Simulation summary

We ran PBE on V6Fe4Al2B [Fd-3m, no. 227] and found that its net moment is 0.00 μB per atom.

When fcc Ni is calculated with LDA, the net moment is 0.59 μB per atom. Experiment gives Ni (Fm-3m) a saturation moment per atom of 0.6 μB (bulk).